Calculated properties

hexagonal ScBeSi (space group P-6m2) was studied in PBEsol with the coupling to phonons, where its linear specific heat coefficient equals 3.60 mJ/(mol K²).

orthorhombic Li2MoO4 (space group Pmn21) was studied in r2SCAN+rVV10, where its hydrostatic charge constant (dh) equals 5.9 pC/N, its minimum principal strain per unit electric field along the polar axis equals -7.0 pC/N, its maximum shear piezoelectric coefficient equals 20.9 pC/N and its largest squared coupling factor of the thickness-shear mode equals 12.1 %.

tetragonal TlBa2CuO4 (space group P4/mmm) was studied in hybrid DFT (HSE06), where its theoretical Eg equals 0.4 eV.

Within r2SCAN+D4, MoOCl4 (space group I4) is found to have a theoretical Eg of 1.5 eV.